Simulation summary

r²SCAN gives Cs2ZnClI3 (Immm, No. 71) (at the lattice parameters of Cs2CdClI3) an electron effective mass of 0.52 electron masses.
LDA gives W2Mo2SeTe7 (P3m1, No. 156) (+2% [1-100] uniaxial strain, lateral dimensions fixed) (remark: doubtful: the gap is so narrow that the bands may be inverted) an electron effective mass of 0.75 electron masses.